Calculated properties

DFT-r2SCAN gives Cu2Ag (I4/mmm, no. 139) a smallest copper–copper separation d_min of 2.46 angstrom, a closest Cu–Ag contact distance of 2.70 angstrom and a smallest silver–silver separation d_min of 2.84 angstrom.
r²SCAN+rVV10 gives ThHSI (R3m, no. 160) a closest Th–H contact distance of 2.35 angstrom, a closest Th–S contact distance of 2.79 angstrom and a closest H–I contact distance of 3.14 angstrom.